Computed values

Crystal; Symmetry; Case; expt.; Method; Result
Ga15Al16Ge2As31; R3m; no spin; -; r²SCANh; density ρ 4.49 g/cm³
BaMgO2; Cmcm; -; -; r2SCAN; "density ρ 5.11 g/cm³; energy above the lowest-energy combination of other phases 72 meV atom⁻¹; cohesive energy (E_coh) 5.15 eV per atom"
Hf10Pt3B17; P-3m1; -; -; r2SCAN; "density ρ 12.73 g/cm³; energy above the lowest-energy combination of other phases 91 meV atom⁻¹; cohesive energy (E_coh) 7.19 eV per atom; DOS at E_F 0.14 per eV per atom"
K2Y4(CN2)7; C2/m; -; -; r2SCAN; "density ρ 3.21 g/cm³; energy above the lowest-energy combination of other phases 46 meV atom⁻¹; cohesive energy (E_coh) 5.99 eV per atom"
La4Cu2Te3; C2/m; -; -; r2SCAN; "density ρ 6.62 g/cm³; energy above the lowest-energy combination of other phases 16 meV atom⁻¹; cohesive energy (E_coh) 4.64 eV per atom; DOS at E_F 0.70 per eV per atom"
Na3Zn2SbO6; C2/m; -; -; r2SCAN; "density ρ 5.21 g/cm³; energy above the lowest-energy combination of other phases -14 meV atom⁻¹; cohesive energy (E_coh) 3.93 eV per atom"
Al8Cr7Se20; C2/m; -; -; r²SCAN+rVV10; "density ρ 4.53 g/cm³; energy above the lowest-energy combination of other phases 45 meV atom⁻¹; cohesive energy (E_coh) 4.01 eV per atom; DOS at E_F 0.25 per eV per atom"
Co3O4(OH)2; Pnma; -; -; r²SCAN+U; "density ρ 5.38 g/cm³; energy above the lowest-energy combination of other phases 50 meV atom⁻¹"
Y2Cu2O2(OH)SeS; R-3m; -; -; r²SCAN+D4; "density ρ 5.23 g/cm³; energy above the lowest-energy combination of other phases 49 meV atom⁻¹; DOS at E_F 0.25 per eV per atom"
Mg2Sn5Te8; R-3m; -; -; r2SCAN; "density ρ 5.52 g/cm³; energy above the lowest-energy combination of other phases 66 meV atom⁻¹; cohesive energy (E_coh) 2.92 eV per atom; DOS at E_F 0.43 per eV per atom"
Pb3CuSiSe4Br3; P63; -; -; r2SCAN; "density ρ 6.24 g/cm³; energy above the lowest-energy combination of other phases 32 meV atom⁻¹; cohesive energy (E_coh) 3.30 eV per atom"
MnV2O7; P21; -; -; r²SCAN+U; "density ρ 3.15 g/cm³; energy above the lowest-energy combination of other phases 48 meV atom⁻¹"
SrSc2Te4; Pnma; -; -; r²SCAN+rVV10; "density ρ 5.32 g/cm³; energy above the lowest-energy combination of other phases -7 meV atom⁻¹; cohesive energy (E_coh) 4.53 eV per atom"
CH4; I-42m; -; -; r²SCAN+rVV10; "density ρ 0.62 g/cm³; cohesive energy (E_coh) 3.67 eV per atom"
Cu2SiO3; C2/c; -; -; r2SCAN; "density ρ 4.37 g/cm³; energy above the lowest-energy combination of other phases 84 meV atom⁻¹; cohesive energy (E_coh) 5.16 eV per atom"
Tm3Bi13O24; P1; -; -; r2SCAN; "density ρ 8.76 g/cm³; energy above the lowest-energy combination of other phases 14 meV atom⁻¹"
Nd3SmPa4O16; P-4m2; -; -; r2SCAN; "density ρ 8.99 g/cm³; energy above the lowest-energy combination of other phases 21 meV atom⁻¹"
VNiSb; F-43m; -; -; r2SCAN; "density ρ 7.61 g/cm³; energy above the lowest-energy combination of other phases 36 meV atom⁻¹; cohesive energy (E_coh) 4.18 eV per atom; DOS at E_F 0.59 per eV per atom"
Ca2Ge3O8; C2/m; -; -; r2SCAN; "density ρ 4.68 g/cm³; energy above the lowest-energy combination of other phases 18 meV atom⁻¹; cohesive energy (E_coh) 5.33 eV per atom"
CuAlGe2P4; I-4; -; -; r2SCAN; "density ρ 3.85 g/cm³; cohesive energy (E_coh) 3.90 eV per atom"
V2O5; P21/m; -; V2O5 (orthorhombic, Pmmn): density = 3.35 g/cm³ (theoretical density), cohesive energy = 3802 kJ/mol (atomization energy at 0 K); r²SCAN+rVV10; "density ρ 3.54 g/cm³; energy above the lowest-energy combination of other phases 47 meV atom⁻¹; cohesive energy (E_coh) 5.90 eV per atom"
Rh; P63/mmc; -; "Rh (Fm-3m): cohesive energy = 5.77 eV per atom (heat of sublimation); Rh (fcc, Fm-3m): density = 12.39 g/cm³ (293 K)"; r2SCAN; "density ρ 12.44 g/cm³; energy above the lowest-energy combination of other phases 15 meV atom⁻¹; cohesive energy (E_coh) 5.43 eV per atom; DOS at E_F 1.30 per eV per atom"
Y17Zr20N40; R-3m; -; -; PBEsol; "density ρ 6.37 g/cm³; energy above the lowest-energy combination of other phases 56 meV atom⁻¹; DOS at E_F 0.16 per eV per atom"
V2O3; C2/c; -; V2O3 (R-3c): density = 4.87 g/cm³ (293 K); r²SCAN+U; "density ρ 4.91 g/cm³; energy above the lowest-energy combination of other phases -47 meV atom⁻¹"